First-principles data

According to PBEsol ΔSCF on r2SCAN+rVV10 geometries, a Hf atom (in C4H12HfN2; bonded to 2 N, and to 3 O of the surface) of the adsorbed product of the step O-H* + O-Hf(NMe2)3* → (O)2Hf(NMe2)2* + HNMe2 (earlier: Hf(NMe2)4 binds at O-H and loses NMe2 as HNMe2) on OH-terminated m-HfO2(001) (7.6 bridging OH nm⁻²) (coverage 0.95 per nm²) (remark: its lab check passed, but had no case like this; the product may have lower forms; less sure for a transition metal in a compound) has a Hf 4f7/2 core-level shift with respect to the substrate line of -0.45 eV.